First-principles data

Task: estimate the GGA-PBEsol result for a tetragonal ordered RhIn$_{0.2}$Al$_{0.8}$(101) slab (P4/mmm, tetragonal) (t$_{film}$ = 8.7 Å).
Answer: work function Φ 3.97 eV

Q: What does r²SCAN give for a (010) film of Cu3GeO4 (about 11 Å thick (on the ordered crystal's own axes), with Se for the outermost O)?
A: The work function Φ is 4.97 eV.

Q: What does WC give for a trigonal Cu$_{2}$Ir(0001) slab (P$\bar{3}$m1, trigonal) (t$_{film}$ = 6.3 Å)?
A: The work function Φ is 5.20 eV.

Task: estimate the HSE result for the (100) surface of Au3Ag5 (I-4m2) (10.2 Å film).
Answer: work function Φ 4.39 eV

Q: What does BEEF-vdW give for a (010) surface slab of copper germanium telluride (Cu$_{2}$GeTe$_{3}$) (~13 Å thick)?
A: The work function Φ is 4.78 eV.

Task: estimate the GGA-PBEsol result for the (001) surface of Ga2Al (P4/mmm) (12.2 Å film).
Answer: work function Φ 4.30 eV

Task: estimate the r²SCAN result for a monoclinic Ca$_{8}$Sr$_{4}$Ba(110) slab (C2/m, monoclinic) (t$_{film}$ = 15.5 Å).
Answer: work function Φ 2.67 eV

Task: estimate the GGA-PBEsol result for a monoclinic Sn$_{2}$In$_{2}$Ag$_{3}$(001) slab (C2/m, monoclinic) (t$_{film}$ = 9.6 Å).
Answer: work function Φ 4.26 eV

Task: estimate the GGA-PBEsol result for a cubic GaCuPdIr(110) slab (F$\bar{4}$3m, cubic) (t$_{film}$ = 6.3 Å).
Answer: work function Φ 5.09 eV

Task: estimate the r²SCAN result for a tetragonal AgPdY$_{2}$(110) slab (P4/mmm, tetragonal) (t$_{film}$ = 19.8 Å).
Answer: work function Φ 3.23 eV

Task: estimate the HSE result for a tetragonal ordered W$_{0.5}$Mo$_{0.5}$Al(110) slab (P4mm, tetragonal) (t$_{film}$ = 4.6 Å).
Answer: work function Φ 4.49 eV

Q: What does AM05 give for a monoclinic Al$_{4}$Cu$_{2}$Ti$_{3}$(010) slab (C2/m, monoclinic) (t$_{film}$ = 6.4 Å)?
A: The work function Φ is 4.17 eV.

Q: What does HSE give for a trigonal ZnPd$_{2}$Y$_{3}$(10$\bar{1}$0) slab (P$\bar{3}$m1, trigonal) (t$_{film}$ = 12.8 Å)?
A: The work function Φ is 3.24 eV.

Experiment gives Mo (bcc, Im-3m) a work function of 4.53 eV (single crystal, (001) face).
Q: What does r2SCAN+SOC give for the (001) face of cubic molybdenum (Mo) (Pm$\bar{3}$n, cubic) (t$_{film}$ = 8.1 Å)?
A: The work function Φ is 4.21 eV.

Task: estimate the r2SCAN-L result for a tetragonal La$_{3}$Mg$_{4}$(101) slab (I4/mmm, tetragonal) (t$_{film}$ = 10.3 Å).
Answer: work function Φ 3.19 eV

Task: estimate the r²SCAN result for a trigonal MoTa$_{2}$Ti$_{6}$(0001) slab (P$\bar{3}$, trigonal) (t$_{film}$ = 11.2 Å).
Answer: work function Φ 3.44 eV

Task: estimate the HSE result for a (001) surface slab of AgHfSc (thickness ≈ 12 Å, indexed as {001} in the underlying tetragonal cell, Y substituted for the outermost Sc).
Answer: work function Φ 3.56 eV

Task: estimate the HSEsol result for the (0001) surface of Rh2In3 (P-3m1) (10.9 Å film) (remark: doubtful).
Answer: work function Φ 4.36 eV

Q: What does LDA give for an orthorhombic Al$_{2}$IrSc(001) slab (Cmcm, orthorhombic) (t$_{film}$ = 10.5 Å)?
A: The work function Φ is 3.97 eV.

Task: estimate the LDA result for a Ni3Ti-type Pt$_{3}$Zr(0001) slab (t$_{film}$ = 20.8 Å) (remark: doubtful).
Answer: work function Φ 5.05 eV

Q: What does HSE give for a tetragonal GaZn$_{4}$Ca$_{5}$(101) slab (P4/mmm, tetragonal) (t$_{film}$ = 10.6 Å)?
A: The work function Φ is 3.05 eV.

Q: What does HSE give for a tetragonal In$_{8}$Au(100) slab (I4/mmm, tetragonal) (t$_{film}$ = 9.8 Å) (remark: doubtful)?
A: The work function Φ is 3.82 eV.

Task: estimate the GGA-PBEsol result for a monoclinic ordered PdGe$_{0.5}$Si$_{0.5}$(100) slab (P2$_{1}$, monoclinic) (t$_{film}$ = 14.8 Å).
Answer: work function Φ 4.64 eV

Q: What does HISS give for a (100) surface slab of CoRh$_{2}$W (thickness ≈ 8 Å, indexed as {0001} in the underlying hexagonal cell, Cu substituted for the outermost Co) (remark: doubtful: a missing or small moment may come from starting with too little spin, or none)?
A: The work function Φ is 5.23 eV.